Q: What does HSE give for Pb replacing Al (Pb_Al) in 2H-aluminium nitride?
A: The distance between Pb and its nearest neighbor N in the +1 charge state is 2.10 Å, the off-center displacement of Pb (charge state +1) is 0.01 Å, the distance between Pb and its nearest neighbor N in the 0 charge state is 2.20 Å, the off-center displacement of Pb (charge state 0) is 0.05 Å, the distance between Pb and its nearest neighbor N in the -1 charge state is 2.26 Å and the off-center displacement of Pb (charge state -1) is 0.15 Å.